{"formula": "GaInO₃", "sg": "Cmc2₁", "xc": "HSE06+D3(BJ)", "onset of strong absorption (10 per μm) [eV]": 4.503, "reflectance at 589 nm [%]": 9.739, "refractive index at 589 nm": 1.907, "extinction coefficient at 589 nm": 0.000, "refractive index at 193 nm": 2.059, "extinction coefficient at 193 nm": 0.395}
{"formula": "AgRh₅La₈", "sg": "I4̄", "case": "Pd(Rh) (site 2 of 2), 1 out of 10", "xc": "rev-vdW-DF2", "remark": "doubtful: it includes the strain energy of another functional's geometry", "substitution energy [eV]": -0.1}